According to PBE, Zn$_{4}$TeS$_{3}$ (P$\bar{4}$3m) has a highest Γ-point phonon frequency of the simulation cell of 275.5 cm-1 and an enthalpy of mixing ΔH$_{mix}$ from the F$\bar{4}$3m end members ZnTe and ZnS of 52.37 meV/atom.